Computed values

[r2SCAN meta-GGA] LaAl2AmO6 (space group Imm2): calculated band gap = 0.1 eV